With r2SCAN shifted to the HSE06 gap, we obtain for Han purple (BaCuSi2O6) (I4_1/acd, No. 142) a refractive index at 589 nm (across c) of 1.70 and a refractive index at 589 nm (along c) of 1.65.
Calculations on strontium nickel iridium oxide (SrNiIrO6) (P312, No. 149) with r2SCAN+U shifted to the HSE06 gap yield a refractive index at 589 nm (across c) of 3.37 and a refractive index at 589 nm (along c) of 2.75.
Calculations on B2 O4 V1 (C2/c, No. 15) with r2SCAN+U shifted to the HSE06 gap yield a refractive index at 589 nm (perpendicular to the bc plane) of 1.81, a refractive index at 589 nm (along b) of 1.86 and a refractive index at 589 nm (along c) of 1.91.
With r2SCAN+U shifted to the HSE06 gap, we obtain for Zn2FeCr3O8 (R-3m) a refractive index at 589 nm (across c) of 2.17 and a refractive index at 589 nm (along c) of 2.18.
Calculations on yttrium zinc rhodium oxide (Y2ZnRhO6) (P2_1/c, No. 14) with r2SCAN shifted to the HSE06 gap yield a refractive index at 589 nm (along b) of 1.29, a refractive index at 589 nm (at 49° from a) of 1.64 and a refractive index at 589 nm (at 14° from c) of 2.83.
With r2SCAN+rVV10 shifted to the HSE06 gap, we obtain for sodium indium arsenide (NaInAs) (C2/m, No. 12) a refractive index at 589 nm (at 15° from c) of 3.56, a refractive index at 589 nm (along b) of 3.79 and a refractive index at 589 nm (at 27° from a) of 4.09.
With r2SCAN shifted to the HSE06 gap, we obtain for manganese zinc hydride (MnZn2H5) (Imm2, No. 44) a refractive index at 589 nm (along a) of 2.46, a refractive index at 589 nm (along b) of 2.45 and a refractive index at 589 nm (along c) of 2.43.
With r2SCAN shifted to the HSE06 gap, we obtain for ZnB2O4 (C2/c) a refractive index at 589 nm (nearly perpendicular to the ab plane) of 1.74, a refractive index at 589 nm (at 3° from a) of 1.77 and a refractive index at 589 nm (along b) of 1.77. In experiments on ZnB2O4 (phase not stated), the refractive index is 1.673 (at 589 nm, greatest principal value).
With r2SCAN+rVV10 shifted to the HSE06 gap, we obtain for Cs2KNbTe4 (I-42m) a refractive index at 589 nm (across c) of 2.90 and a refractive index at 589 nm (along c) of 2.97.
Calculations on rubidium zinc neptunium chloride (RbZn2NpCl8) (R-3, No. 148) with r2SCAN+rVV10 shifted to the HSE06 gap yield a refractive index at 589 nm (across c) of 1.73 and a refractive index at 589 nm (along c) of 1.76.
Calculations on cesium silver iodide (Cs2AgI3) (Pnma, No. 62) with r2SCAN+rVV10 shifted to the HSE06 gap yield a refractive index at 589 nm (along a) of 1.92, a refractive index at 589 nm (along b) of 1.93 and a refractive index at 589 nm (along c) of 1.91.
With r2SCAN+rVV10 shifted to the HSE06 gap, we obtain for cobalt scandium bromide (CoSc6Br10) (P-1, No. 2) a refractive index at 589 nm (at 3° from a) of 2.49, a refractive index at 589 nm (at 19° from b) of 2.75 and a refractive index at 589 nm (at 31° from c) of 2.81.
With r2SCAN shifted to the HSE06 gap+SOC, we obtain for KPbAs (P63mc) a refractive index at 589 nm (across c) of 4.03 and a refractive index at 589 nm (along c) of 2.87.
Calculations on the Hf-Zr-Pd-Sn compound HfZrPd2Sn2 (Pm, No. 6) with r2SCAN shifted to the HSE06 gap yield a refractive index at 589 nm (perpendicular to the ab plane) of 4.75, a refractive index at 589 nm (along b) of 4.77 and a refractive index at 589 nm (along a) of 4.80.
Calculations on B1 Ba2 I1 O3 (P-3m1, No. 164) with r2SCAN shifted to the HSE06 gap yield a refractive index at 589 nm (across c) of 1.84 and a refractive index at 589 nm (along c) of 1.81.
With r2SCAN shifted to the HSE06 gap, we obtain for gadolinium rhenium oxide (Gd3ReO8) (P2_1/c, No. 14) a refractive index at 589 nm (along c) of 2.47, a refractive index at 589 nm (perpendicular to the bc plane) of 2.50 and a refractive index at 589 nm (along b) of 2.52.